DFT results

Formula & Symmetry & Theory & ΔE_f [eV/atom] \\
\hline
NaCa5GeAsO2 & Pmma, #51 & r2SCAN meta-GGA & -1.8 \\